PBEsol ΔSCF on r²SCAN+rVV10 geometries run on clean (110)-oriented NiAl surface, C atom (bonded to O and Co, and to Ni of the surface) of intact adsorbed Co(CO)3(NO), adsorption density 1.08 nm⁻² (remark: its lab check passed, but had no case like this) finished: binding energy Eb of the carbon 1s level with respect to the Fermi energy after calibration to one experimental line = 285.87 eV
r²SCAN+rVV10 run on amorphous InGaZnO4 with 6.9 OH groups/nm², surface Ga atom (bonded to 5 O; 4.4 Å below the adsorbate-free surface's top heavy atom) beside intact adsorbed Si2Cl6, adsorption density 0.86 nm⁻² (remark: one small patch, and a learned potential made the glass; the surface is metastable, as it has a lower form; at best metastable, as a reacted form is lower; a bond of the surface opens) finished: minimum bond distance r_min(Ga–O) = 1.85 Å, Ga-O bond length (max) = 2.03 Å
r²SCAN+rVV10//rev-vdW-DF2 run on reaction Al(CH3CH(CH2)CH3)3F* + TiF3* → Al(CH3CH(CH2)CH3)2F* + Ti(CH3CH(CH2)CH3)F3* on Al-terminated γ-TiAl(110) (remark: this method puts whole depositions too far uphill; the energy of spin polarization is rev-vdW-DF2's; the slab's lower magnetic state isn't used) finished: reaction energy at infinite separation of the adsorbed species = -1.07 eV
ωB97M-V//ωB97X-D3(BJ) run on gaseous SbCl2(OH2), name: aquadichloroantimony (remark: not checked against measurements) finished: adiabatic ionization energy (AIE) = 7.14 eV
GGA-PBEsol run on HfO2 + 6.25 at.% Sc (cation basis), orthorhombic Pbca, antipolar, with 1.56% of O sites empty to balance the dopant charge, stress-free, Hf30Sc2O63 SQS supercell, one configuration (remark: not checked against measurements) finished: shortest lattice parameter of the pseudocubic cell = 4.992 Å, intermediate pseudo-cubic cell parameter = 5.057 Å, maximum pseudocubic lattice parameter = 5.212 Å
transition-state theory on r²SCAN+rVV10 run on Mo (110), bare, MoO2Br2 adsorbed on a full inhibitor layer of acetylacetone (enol) (bound by Hacac → C5H7O2* + ½ H2; 3.3 per nm²), 1.54 nm² periodic slab model (remark: not checked against measurements; it binds more strongly between the inhibitors; rates may be too high at low temperature; the adsorbed precursor is ionized, so this holds only at about one per cell; with estimated vibrations) finished: Arrhenius activation energy Ea,des for desorption of the intact molecule, T = 400 °C = 0.71 eV, log10 of the frequency factor for molecular desorption in s⁻¹ at 400 °C = 17.0, decadic logarithm of the molecular desorption rate constant in s⁻¹ at 250 °C = 10.1, decadic logarithm of the molecular desorption rate constant in s⁻¹ at 400 °C = 11.7, decadic logarithm of the molecular desorption rate constant in s⁻¹ at 550 °C = 12.6
r²SCAN run on Si (No. 227), ordered alloy with C substituting for 1 of 16 Si atoms, electrically neutral F-43m cell of Si15C, tensile test along [111], fully relaxed apart from the imposed strain (remark: the structure may change to another form before the highest stress) finished: stored elastic energy at 20% elongation = 283.9 meV per atom, stored elastic energy at 22.5% elongation = 332.3 meV per atom, stored elastic energy at 25% elongation = 379.4 meV per atom
r²SCAN+rVV10 run on α-cristobalite SiO2(101) with 4.9 NH2 per nm², band of the symmetric N-H stretch of weakly hydrogen-bonded NH2 bonded to Si (the higher in wavenumber of 2 such; 2 modes per cell) at the reacting site before the step N-H* + Hf(NEtMe)4 → N-Hf(NEtMe)3* + HNEtMe, 1.6 nm² cell (remark: such values missed their lab check in r2SCAN+rVV10; one of several forms of this termination; rough for a hydrogen-bonded group) finished: Morse-estimated fundamental ν01 = 3296 cm^-1
r²SCAN with HSE06 band edges run on α-Al2O3, Al-site Sn (Sn_Al) (remark: this method missed its lab check on levels) finished: zero-phonon line (ZPL) for hole capture at q = -1 = 5.85 eV, Franck–Condon shift for hole capture at charge -1 = 1.40 eV, average phonon energy ⟨ħω⟩ for hole trapping at a defect of charge -1 = 77 meV, lower limit on the Huang–Rhys factor for hole capture by a center of charge -1 = 18.0, classical activation barrier to radiationless hole capture at a centre of charge -1 = 3.56 eV, full width at half maximum of the emission band at 300 K for hole capture at charge -1 = 0.81 eV
RPBE//r²SCAN+rVV10 run on fluorinated β-Ga2O3(010), with 11.6 F per nm², reaction Ga* + 3 F* + 3 H(Me2amd)(g) → Ga vacancy + Ga(Me2amd)3(g) + 3 HF(g) (Me2amd = N,N'-dimethylacetamidinate) at a top Ga atom (originally bonded to 3 F and 2 O), 1.37 nm² cell (remark: r2SCAN+rVV10 missed its lab check on which materials etch; the surface is metastable, as it has a lower form) finished: overall reaction energy per atom removed = 3.03 eV
B2GP-PLYP-D3(BJ)//ωB97X-D3(BJ) run on gas-phase ion-pair formation e⁻ + SnMe3(SMe) → SnMe2(SMe)⁺ + CH3⁻ + e⁻ (remark: not checked against measurements) finished: thermodynamic threshold energy at 0 K = 9.15 eV
HISS run on β-Si3N4 (No. 176), H interstitial paired with Si-site P (H_i–P_Si), spin magnetic moments of 1 and 0 μB in charge states +1 and 0, respectively (remark: it has rearranged away from the named sites; one charge is never the lowest (negative U); this method missed its lab check) finished: (0/+) level relative to the valence band maximum = 1.81 eV, (0/+) level's depth below the conduction band minimum = 4.82 eV